DFT results

## Hf1 Se4 Sn1 in P2/m, No. 10
PBE+D3(BJ) results
V/N: 25.2 A^3/atom